Relaxed structures from a DFT study of these cases:
- a Si vacancy with added H near the interface of SiO2 on Si(001) (model 2)
- a Si vacancy near the interface of SiO2 on Si(001) (model 2)

They can include metastable forms and reference structures, such as a clean host or a free molecule. Learned potentials proposed many of the starting structures, and made any amorphous part.

A periodic cell (H6O84Si166, charge +1, net moment 1 μB), relaxed in HSE06:
256
Lattice="12.1738 0 0 0 12.1738 0 0.0833 -0.0539 29.9199" pbc="T T T"
H 12.089 8.151 0.09
Si 9.028 6.933 0.226
Si 7.009 10.738 0.575
Si 4.11 5.255 0.687
O 7.822 7.914 0.708
Si 0.912 0.402 0.869
O 8.584 5.556 0.949
Si 10.042 3.005 1.127
O 3.898 6.801 1.108
Si 11.124 7.739 1.123
H 3.504 1.221 1.189
Si 0.006 4.096 1.248
O 2.024 11.424 1.203
Si 4.892 1.747 1.262
Si 10.889 11.633 1.309
O 2.968 9.094 1.935
Si 7.297 8.833 1.979
Si 6.132 0.042 2.253
Si 1.108 2.334 2.337
Si 8.717 4.585 2.262
Si 4.725 3.755 2.393
Si 9.903 1.146 2.524
Si 12.025 6.061 2.501
Si 3.532 7.647 2.454
Si 10.971 9.639 2.505
Si 2.494 10.555 2.503
Si 6.72 4.257 3.571
Si 5.573 7.999 3.553
Si 7.912 0.649 3.68
Si 2.943 3.001 3.707
Si 1.776 6.67 3.73
Si 9.011 9.179 3.662
Si 4.339 11.486 3.659
Si 11.625 1.808 3.917
Si 10.248 5.449 3.857
Si 0.611 10.212 3.871
Si 6.111 6.114 4.929
Si 3.658 1.157 5.011
Si 7.279 2.461 5.035
Si 2.369 4.831 5.076
Si 9.615 7.338 5.082
Si 4.927 9.706 5.064
Si 8.473 10.982 5.065
Si 10.941 3.648 5.199
Si 1.206 8.418 5.205
Si 0.021 12.098 5.173
Si 4.269 5.465 6.334
Si 5.461 1.803 6.402
Si 7.832 6.689 6.444
Si 3.089 9.083 6.443
Si 1.874 0.555 6.454
Si 9.08 3.024 6.468
Si 0.596 4.265 6.514
Si 11.482 7.869 6.462
Si 6.691 10.341 6.458
Si 10.31 11.531 6.459
Si 4.855 3.647 7.746
Si 9.696 1.19 7.814
Si 1.225 2.394 7.801
Si 8.469 4.864 7.809
Si 3.664 7.253 7.777
Si 7.26 8.506 7.82
Si 10.923 9.702 7.816
Si 2.469 10.911 7.812
Si 6.064 12.151 7.801
Si 12.124 6.077 7.853
Si 11.556 1.781 9.146
Si 3.047 3.02 9.145
Si 0.613 10.302 9.14
Si 7.874 0.583 9.175
Si 6.647 4.248 9.166
Si 10.297 5.448 9.187
Si 1.824 6.692 9.153
Si 5.437 7.89 9.181
Si 9.099 9.091 9.167
Si 4.264 11.527 9.198
Si 3.654 1.194 10.531
Si 7.216 2.403 10.525
Si 10.918 3.599 10.507
Si 2.43 4.852 10.492
Si 6.06 6.084 10.541
Si 9.722 7.291 10.543
Si 1.232 8.508 10.544
Si 8.509 10.924 10.516
Si 12.172 12.116 10.497
Si 4.815 9.684 10.581
Si 9.069 2.958 11.834
Si 0.602 4.222 11.819
Si 1.836 0.506 11.853
Si 4.233 5.461 11.898
Si 7.888 6.715 11.89
Si 11.569 7.907 11.884
Si 6.665 10.362 11.855
Si 10.362 11.494 11.868
Si 5.407 1.854 11.969
Si 3.005 9.06 12.012
Si 1.221 2.36 13.106
Si 8.444 4.804 13.138
Si 6.025 -0.023 13.248
Si 9.68 1.121 13.194
Si 12.164 6.047 13.178
Si 7.321 8.601 13.229
Si 11.018 9.721 13.306
Si 4.761 3.705 13.361
Si 3.591 7.17 13.37
Si 2.416 10.915 13.357
Si 11.562 1.784 14.402
Si 10.292 5.39 14.413
Si 7.86 0.52 14.583
Si 2.852 3.041 14.649
Si 6.701 4.277 14.633
Si 5.503 7.946 14.561
Si 9.156 9.208 14.639
Si 1.698 6.492 14.749
Si 4.257 11.574 14.694
Si 0.624 10.302 14.793
Si 11.221 3.683 15.731
Si 9.567 7.172 15.73
Si 12.166 0.133 15.944
Si 7.489 2.437 15.875
Si 6.592 6.308 15.879
Si 3.681 1.291 15.977
Si 4.876 9.716 16.038
Si 1.387 4.415 16.053
Si 1.22 8.339 16.124
Si 8.556 11.003 16.115
O 8.101 6.745 16.431
Si 9.525 2.642 17.129
Si 11.517 7.2 17.094
Si 10.174 0.279 17.212
Si 5.635 1.929 17.218
Si 1.74 1.007 17.268
Si 3.342 8.484 17.341
Si 6.769 10.002 17.444
Si 4.993 6.724 17.555
O 4.027 5.474 17.928
O 5.397 3.268 18.129
Si 1.51 3.232 18.152
O 5.97 0.78 18.309
H 2.027 0.067 18.375
O 9.119 3.375 18.561
O 11.116 7.464 18.662
Si 4.28 4.153 18.839
O 10.212 9.959 18.797
O 2.894 3.393 19.032
O 3.053 8.693 18.95
Si 6.061 11.531 19.044
O 5.983 6.971 19.157
Si 7.109 8.379 19.209
O 0.33 3.517 19.257
Si 10.624 11.471 19.271
O 8.653 7.96 19.508
Si 10.201 8.501 19.486
O 4.628 11.156 19.688
O 12.162 11.551 19.812
Si 8.975 3.137 20.156
O 4.861 4.743 20.225
O 7.135 11.583 20.253
O 8.082 1.828 20.442
Si 2.931 8.326 20.521
H 6.569 8.946 20.462
O 9.717 11.918 20.538
Si 5.306 6.235 20.618
Si 12.036 3.042 20.748
O 2.434 12.034 20.744
O 10.44 2.863 20.753
O 1.406 7.925 20.848
O 8.289 4.392 20.923
O 4.024 7.158 20.909
O 10.928 8.733 20.896
Si 0.857 0.06 21.012
Si 8.265 0.311 20.973
Si 3.743 11.144 21.037
O 0.566 1.637 21.076
O 3.314 9.624 21.379
O 6.445 6.043 21.736
Si 12.183 8.064 21.677
O 0.203 4.083 21.924
O 11.649 6.58 21.932
Si 7.402 4.777 22.232
O 4.61 11.665 22.276
H 8.127 0.23 22.426
O 0.523 11.54 22.411
O 6.566 3.473 22.706
Si 12.027 5.34 22.871
O 0.243 8.972 22.986
O 8.293 5.234 23.501
Si 12.224 10.489 23.526
O 4.988 1.592 23.675
O 1.155 5.755 23.704
Si 4.633 0.03 23.796
O 10.671 10.816 23.815
O 10.844 5.162 23.935
Si 6.096 2.684 24.054
O 3.183 11.977 24.461
Si 9.434 4.792 24.588
O 5.737 11.451 24.681
O 7.303 1.909 24.811
O 9.508 3.192 24.782
O 8.197 10.624 24.814
O 5.574 6.372 24.939
O 0.961 10.656 24.854
O 5.435 3.772 25.024
O 6.288 8.904 24.961
O 3.198 5.257 25.054
Si 9.701 11.122 25.068
Si 1.61 5.405 25.202
O 9.604 0.56 25.27
Si 6.717 10.4 25.392
Si 8.782 1.937 25.482
Si 4.713 5.117 25.5
Si 2.387 11.057 25.517
O 0.942 3.982 25.63
Si 6.01 7.615 25.878
O 3.261 9.75 25.895
O 9.186 5.524 26.018
O 1.2 6.627 26.186
O 10.31 10.215 26.25
O 2.9 2.504 26.531
O 7.338 7.249 26.72
Si 1.364 2.925 26.791
O 0.438 1.575 26.875
O 4.805 7.918 26.904
O 2.154 11.81 26.922
O 6.653 10.529 27.019
O 8.698 2.223 27.064
O 4.744 5.153 27.111
H 3.594 2.59 27.189
Si 8.258 6.038 27.257
Si 3.692 9.012 27.281
O 11.989 8.511 27.515
Si 1.054 7.433 27.589
Si 11.117 9.891 27.6
Si 0.893 0.247 27.72
O 7.301 4.812 27.735
O 2.393 8.293 27.91
O 12.015 11.21 27.881
O 5.433 2.908 28.105
O 1.164 3.707 28.172
Si 5.772 4.5 28.154
O 5.479 0.282 28.306
O 4.394 10.042 28.327
Si 5.806 10.857 28.392
O 9.272 0.161 28.544
O 9.106 6.59 28.53
Si 8.841 1.719 28.579
O 0.899 6.283 28.735
O 9.995 9.804 28.786
Si 5.838 1.664 29.078
O 1.251 0.74 29.222
O 7.428 1.798 29.349
Si 1.299 4.805 29.325
O 9.838 2.653 29.439
O 5.477 5.119 29.609
Si 9.377 11.096 29.622
O 2.859 4.76 29.803

A periodic cell (H6O84Si166), relaxed in HSE06:
256
Lattice="12.1738 0 0 0 12.1738 0 0.0833 -0.0539 29.9199" pbc="T T T"
H 12.084 8.154 0.099
Si 9.024 6.926 0.236
Si 7.022 10.724 0.566
Si 4.08 5.223 0.672
O 7.813 7.896 0.724
Si 0.893 0.394 0.893
O 8.588 5.543 0.953
Si 10.015 2.994 1.139
O 3.866 6.77 1.095
Si 11.118 7.734 1.127
H 3.49 1.207 1.19
Si 4.882 1.726 1.248
O 2.014 11.414 1.188
Si 12.152 4.077 1.257
Si 10.882 11.62 1.34
O 2.958 9.081 1.915
Si 7.287 8.828 1.984
Si 6.125 0.027 2.242
Si 1.093 2.329 2.348
Si 8.706 4.587 2.28
Si 4.717 3.738 2.381
Si 3.516 7.63 2.436
Si 9.883 1.139 2.532
Si 12.014 6.053 2.498
Si 10.958 9.623 2.52
Si 2.486 10.542 2.486
Si 5.553 7.994 3.543
Si 6.702 4.26 3.574
Si 4.327 11.48 3.641
Si 7.891 0.65 3.679
Si 2.935 2.998 3.701
Si 1.761 6.668 3.726
Si 8.993 9.18 3.672
Si 11.606 1.814 3.92
Si 10.239 5.465 3.867
Si 0.607 10.21 3.861
Si 6.097 6.119 4.932
Si 3.649 1.153 4.994
Si 7.267 2.465 5.036
Si 4.901 9.705 5.05
Si 2.36 4.832 5.07
Si 9.604 7.354 5.1
Si 8.456 10.99 5.064
Si 10.931 3.659 5.199
Si 1.189 8.42 5.197
Si 0.015 12.101 5.157
Si 4.251 5.477 6.334
Si 1.865 0.563 6.436
Si 5.441 1.81 6.394
Si 3.06 9.093 6.43
Si 6.66 10.355 6.439
Si 10.306 11.544 6.439
Si 9.072 3.037 6.468
Si 0.587 4.276 6.51
Si 7.817 6.702 6.452
Si 11.473 7.906 6.479
Si 4.836 3.655 7.74
Si 9.71 1.198 7.796
Si 1.224 2.399 7.785
Si 8.459 4.873 7.815
Si 12.112 6.097 7.842
Si 3.635 7.273 7.765
Si 7.238 8.538 7.807
Si 10.92 9.756 7.836
Si 2.438 10.921 7.798
Si 6.032 12.158 7.791
Si 7.876 0.58 9.12
Si 11.571 1.786 9.142
Si 3.026 3.043 9.145
Si 1.794 6.731 9.148
Si 9.075 9.143 9.15
Si 6.627 4.252 9.158
Si 10.297 5.468 9.183
Si 5.406 7.929 9.153
Si 0.603 10.381 9.184
Si 4.216 11.537 9.184
Si 3.616 1.203 10.522
Si 7.234 2.375 10.469
Si 10.949 3.605 10.48
Si 2.397 4.889 10.477
Si 6.019 6.118 10.489
Si 9.694 7.336 10.496
Si 1.185 8.551 10.54
Si 8.498 10.971 10.518
Si 12.198 0.028 10.601
Si 4.773 9.709 10.573
Si 9.096 2.94 11.755
Si 0.582 4.29 11.84
Si 7.852 6.751 11.806
Si 6.635 10.389 11.826
Si 5.434 1.762 11.88
Si 4.207 5.491 11.855
Si 11.498 7.982 11.867
Si 10.341 11.548 11.908
Si 1.867 0.672 12.014
Si 2.947 9.1 12.006
Si 8.447 4.808 12.953
Si 4.886 3.654 13.147
Si 12.024 6.11 13.139
Si 9.714 1.202 13.229
Si 7.266 8.613 13.158
Si 1.343 2.634 13.326
Si 3.485 7.175 13.345
Si 10.928 9.753 13.344
Si 6.003 12.119 13.294
Si 2.403 10.959 13.404
Si 10.132 5.435 14.349
Si 6.753 4.23 14.395
Si 5.44 7.945 14.449
Si 11.599 1.951 14.47
Si 7.857 0.55 14.592
Si 1.529 6.543 14.697
Si 9.027 9.21 14.652
Si 3.256 3.339 14.756
Si 0.553 10.408 14.797
Si 4.248 11.489 14.81
Si 6.258 6.135 15.624
Si 9.167 7.099 15.686
Si 7.406 2.487 15.813
Si 10.969 3.794 15.784
Si 12.143 0.255 15.974
Si 3.709 1.353 15.991
Si 1.118 8.431 16.049
Si 8.48 11.022 16.137
Si 4.897 9.484 16.153
O 7.708 6.626 16.314
Si 0.668 5.078 16.545
Si 4.092 5.69 16.542
O 10.221 7.214 16.915
Si 9.368 2.658 17.139
Si 3.21 7.998 17.141
Si 10.114 0.326 17.192
Si 1.724 1.221 17.247
Si 5.627 1.971 17.224
Si 11.801 7.1 17.309
Si 6.819 9.936 17.56
Si 1.425 3.449 18.133
O 6.193 0.811 18.202
O 5.323 3.24 18.188
H 2.018 0.353 18.409
Si 4.272 4.428 18.487
O 9.041 3.353 18.602
O 10.691 9.999 18.677
O 3.07 8.037 18.788
O 2.834 3.785 18.883
O 11.67 7.495 18.887
Si 6.065 11.597 19.007
Si 10.692 11.54 19.224
O 0.287 3.524 19.305
Si 7.518 8.474 19.407
O 6.547 7.164 19.531
O 9.106 8.083 19.52
Si 10.64 8.598 19.49
O 4.55 11.439 19.553
O 4.852 5.178 19.784
O 12.143 11.911 19.861
Si 8.969 3.088 20.195
O 6.985 11.648 20.337
Si 3.031 8.182 20.408
O 9.61 11.72 20.421
O 8.113 1.767 20.495
Si 5.528 6.411 20.554
H 7.222 9.275 20.61
O 2.428 0.056 20.803
O 10.442 2.779 20.759
Si 12.007 3.126 20.806
O 11.316 8.98 20.906
O 3.133 9.715 20.858
Si 3.673 11.219 20.883
Si 8.251 0.232 20.972
O 8.329 4.341 20.991
O 4.31 7.384 21.014
O 1.606 7.71 21.02
Si 0.864 0.261 21.108
O 0.637 1.836 21.319
O 6.351 5.84 21.829
Si 0.227 8.142 21.766
O 12.227 4.298 21.868
O 11.584 6.809 22.127
O 4.506 11.436 22.246
Si 7.384 4.674 22.272
H 8.224 0.118 22.431
O 0.517 11.657 22.463
O 6.632 3.306 22.701
Si 11.949 5.47 22.921
O 0.515 9.078 23.053
O 5.047 1.434 23.573
O 8.235 5.147 23.571
Si 0.111 10.56 23.557
O 1.121 5.766 23.739
Si 4.647 12.061 23.722
O 10.702 10.75 23.827
Si 6.099 2.555 24.028
O 10.794 5.184 23.989
O 3.239 11.957 24.509
Si 9.4 4.746 24.63
O 5.758 11.309 24.598
O 9.503 3.141 24.822
O 8.225 10.528 24.815
O 7.287 1.82 24.858
O 5.565 6.261 24.93
O 0.938 10.799 24.935
O 5.364 3.642 24.951
O 6.308 8.794 24.956
O 3.172 5.171 25.069
Si 9.716 11.062 25.067
Si 1.593 5.376 25.215
O 9.599 0.498 25.274
Si 6.734 10.295 25.362
Si 8.774 1.875 25.5
Si 4.697 4.998 25.473
O 0.875 3.978 25.646
Si 2.395 11.094 25.568
Si 5.978 7.512 25.863
O 3.192 9.75 25.964
O 9.168 5.478 26.064
O 1.228 6.596 26.218
O 10.322 10.184 26.274
O 2.819 2.509 26.5
H 3.129 1.626 26.706
Si 1.276 2.895 26.782
O 7.28 7.176 26.758
O 4.74 7.85 26.843
O 0.358 1.538 26.901
O 6.641 10.476 26.988
O 2.21 11.924 26.955
O 8.687 2.159 27.084
O 4.779 5.06 27.081
Si 8.243 5.999 27.294
Si 3.673 8.955 27.299
O 11.985 8.457 27.523
Si 1.052 7.389 27.617
Si 11.135 9.844 27.611
Si 0.872 0.235 27.746
O 7.324 4.765 27.803
O 12.088 11.128 27.883
O 2.386 8.248 27.965
O 5.534 2.841 28.104
O 1.096 3.672 28.171
Si 5.783 4.433 28.155
O 5.445 0.217 28.294
O 4.421 9.954 28.343
Si 5.816 10.8 28.375
O 9.361 0.128 28.548
O 9.1 6.594 28.542
Si 8.848 1.662 28.595
O 0.868 6.245 28.761
O 10.026 9.772 28.81
Si 5.846 1.591 29.07
O 1.204 0.745 29.244
Si 1.265 4.758 29.329
O 7.439 1.625 29.378
O 9.793 2.649 29.454
O 5.437 5.08 29.59
Si 9.404 11.069 29.634
O 2.824 4.714 29.804

A periodic cell (H6O84Si166, charge -1, net moment 1 μB), relaxed in HSE06:
256
Lattice="12.1738 0 0 0 12.1738 0 0.0833 -0.0539 29.9199" pbc="T T T"
H 12.052 8.135 0.084
Si 9.005 6.912 0.241
Si 7.009 10.719 0.57
Si 4.078 5.226 0.685
O 7.794 7.893 0.706
Si 0.891 0.395 0.877
O 8.555 5.537 0.963
Si 10.018 2.992 1.144
O 3.851 6.772 1.096
Si 11.098 7.726 1.128
H 3.487 1.204 1.174
O 2.004 11.41 1.185
Si 4.877 1.726 1.258
Si 12.152 4.081 1.26
Si 10.874 11.622 1.319
O 2.944 9.077 1.912
Si 7.274 8.817 1.978
Si 6.115 0.021 2.245
Si 1.087 2.323 2.343
Si 8.693 4.573 2.282
Si 4.707 3.735 2.39
Si 3.502 7.63 2.442
Si 9.878 1.131 2.528
Si 12.001 6.051 2.502
Si 10.945 9.626 2.507
Si 2.473 10.539 2.486
Si 5.542 7.985 3.542
Si 6.694 4.248 3.579
Si 4.314 11.472 3.643
Si 7.884 0.642 3.678
Si 2.922 2.99 3.705
Si 1.749 6.662 3.728
Si 8.983 9.171 3.661
Si 11.6 1.803 3.917
Si 10.225 5.45 3.864
Si 0.593 10.203 3.857
Si 6.083 6.109 4.931
Si 3.635 1.144 4.999
Si 7.254 2.451 5.038
Si 4.892 9.694 5.05
Si 2.344 4.823 5.071
Si 9.587 7.339 5.088
Si 8.444 10.976 5.059
Si 10.918 3.645 5.197
Si 1.174 8.412 5.195
Si 12.176 12.089 5.157
Si 4.238 5.463 6.333
Si 1.848 0.55 6.439
Si 5.428 1.797 6.396
Si 7.803 6.691 6.446
Si 3.05 9.079 6.428
Si 6.652 10.339 6.44
Si 10.291 11.528 6.436
Si 9.058 3.024 6.465
Si 0.571 4.261 6.51
Si 11.454 7.88 6.465
Si 4.821 3.641 7.742
Si 9.693 1.184 7.792
Si 1.204 2.387 7.79
Si 8.442 4.862 7.807
Si 12.095 6.08 7.841
Si 3.621 7.257 7.764
Si 7.223 8.519 7.811
Si 10.894 9.721 7.817
Si 2.426 10.905 7.796
Si 6.023 12.142 7.789
Si 7.864 0.567 9.121
Si 11.545 1.775 9.143
Si 3.011 3.025 9.146
Si 1.781 6.706 9.147
Si 6.615 4.239 9.155
Si 10.275 5.454 9.179
Si 5.392 7.906 9.157
Si 9.062 9.115 9.156
Si 0.577 10.334 9.151
Si 4.209 11.523 9.18
Si 3.608 1.185 10.52
Si 7.215 2.364 10.467
Si 10.917 3.601 10.488
Si 2.385 4.868 10.484
Si 6.004 6.094 10.499
Si 9.682 7.309 10.513
Si 1.171 8.526 10.533
Si 8.481 10.949 10.513
Si 12.167 12.146 10.545
Si 4.757 9.691 10.567
Si 9.059 2.942 11.773
Si 0.563 4.261 11.836
Si 7.834 6.727 11.824
Si 6.617 10.377 11.819
Si 1.821 0.586 11.936
Si 5.418 1.782 11.888
Si 4.199 5.457 11.871
Si 11.501 7.943 11.877
Si 10.33 11.524 11.892
Si 2.936 9.065 11.998
Si 8.385 4.789 13.012
Si 9.691 1.178 13.213
Si 1.291 2.503 13.213
Si 4.807 3.626 13.207
Si 12.058 6.087 13.175
Si 7.247 8.605 13.158
Si 3.499 7.158 13.346
Si 10.937 9.737 13.333
Si 5.983 12.119 13.27
Si 2.393 10.927 13.38
Si 10.134 5.418 14.346
Si 11.576 1.917 14.438
Si 6.67 4.246 14.482
Si 5.436 7.934 14.469
Si 7.841 0.536 14.569
Si 9.028 9.207 14.623
Si 3.044 3.223 14.664
Si 1.601 6.517 14.738
Si 0.56 10.381 14.798
Si 4.24 11.486 14.78
Si 6.271 6.189 15.733
Si 9.21 7.113 15.669
Si 7.398 2.455 15.818
Si 10.993 3.774 15.767
Si 3.667 1.332 15.905
Si 12.151 0.244 15.956
Si 1.193 8.437 16.076
Si 4.91 9.543 16.119
Si 8.492 11.021 16.113
O 7.767 6.661 16.333
Si 0.71 5.052 16.524
Si 4.181 6.013 16.754
O 10.288 7.27 16.869
Si 9.377 2.647 17.121
Si 10.125 0.315 17.171
Si 1.737 1.207 17.231
Si 5.56 1.975 17.169
Si 3.279 8.181 17.248
Si 11.854 7.093 17.3
Si 6.824 9.963 17.528
O 5.313 3.329 18.026
Si 1.465 3.446 18.117
O 5.977 0.841 18.255
H 2.007 0.323 18.388
Si 4.298 4.498 18.485
O 9.06 3.352 18.588
O 10.681 9.971 18.66
O 2.869 3.812 18.861
O 11.67 7.464 18.886
O 3.06 8.378 18.88
Si 6.018 11.587 18.989
Si 10.688 11.514 19.198
O 0.342 3.516 19.319
Si 7.501 8.472 19.372
O 6.527 7.167 19.533
O 9.086 8.053 19.476
Si 10.622 8.564 19.461
O 4.546 11.255 19.587
O 4.935 5.066 19.864
O 12.139 11.861 19.851
Si 8.989 3.091 20.179
O 6.97 11.675 20.297
O 9.601 11.705 20.393
O 8.131 1.772 20.485
Si 3.042 8.245 20.49
Si 5.537 6.38 20.558
H 7.234 9.283 20.577
O 10.464 2.788 20.744
O 2.436 -0.005 20.782
Si 12.038 3.097 20.8
Si 8.246 0.228 20.938
O 11.265 8.941 20.898
O 8.342 4.336 20.99
O 4.277 7.315 20.986
O 1.593 7.739 21.017
Si 3.702 11.192 20.953
Si 0.872 0.211 21.084
O 3.207 9.686 21.182
O 0.64 1.784 21.304
Si 0.193 8.116 21.745
O 0.087 4.231 21.911
O 6.388 5.873 21.851
O 11.592 6.749 22.077
O 4.576 11.591 22.247
Si 7.404 4.685 22.268
H 8.213 0.103 22.397
O 0.533 11.604 22.443
O 6.637 3.328 22.721
Si 11.972 5.442 22.913
O 0.446 9.026 23.06
Si 0.105 10.528 23.545
O 8.266 5.15 23.567
O 5.014 1.511 23.684
O 1.135 5.773 23.733
O 10.701 10.765 23.817
Si 4.642 12.127 23.758
O 10.825 5.198 24.007
Si 6.122 2.598 24.065
O 3.214 11.945 24.485
Si 9.427 4.746 24.623
O 5.75 11.359 24.632
O 9.543 3.14 24.797
O 8.223 10.576 24.815
O 7.316 1.84 24.867
O 5.579 6.317 24.938
O 0.943 10.75 24.919
O 5.442 3.707 25.009
O 3.201 5.197 25.036
O 6.324 8.838 24.969
Si 9.726 11.075 25.06
Si 1.618 5.378 25.203
O 9.631 0.51 25.287
Si 6.737 10.343 25.373
Si 8.81 1.889 25.493
Si 4.719 5.054 25.474
O 0.94 3.957 25.629
Si 2.398 11.067 25.552
Si 6.008 7.556 25.877
O 3.229 9.727 25.919
O 9.174 5.452 26.069
O 1.239 6.586 26.221
O 10.324 10.174 26.257
O 2.891 2.498 26.568
Si 1.349 2.908 26.798
O 7.314 7.186 26.751
O 0.438 1.547 26.868
O 4.789 7.88 26.884
O 6.656 10.501 27.002
O 2.198 11.817 26.969
O 8.733 2.197 27.073
O 4.743 5.103 27.089
H 3.582 2.587 27.228
Si 8.243 5.983 27.288
Si 3.69 8.978 27.286
O 12.005 8.484 27.524
Si 1.067 7.403 27.609
Si 11.134 9.866 27.603
Si 0.903 0.233 27.728
O 7.29 4.758 27.778
O 2.404 8.26 27.945
O 12.039 11.181 27.882
O 5.406 2.871 28.111
O 1.108 3.69 28.174
Si 5.75 4.462 28.156
O 5.475 0.247 28.299
O 4.412 9.999 28.328
Si 5.818 10.824 28.379
O 9.093 6.556 28.55
O 9.278 0.14 28.553
Si 8.842 1.697 28.587
O 0.887 6.265 28.763
O 10.011 9.785 28.791
Si 5.827 1.627 29.076
O 1.222 0.747 29.231
O 7.417 1.767 29.337
Si 1.268 4.775 29.336
O 9.819 2.641 29.455
O 5.438 5.098 29.599
Si 9.382 11.073 29.627
O 2.833 4.711 29.799
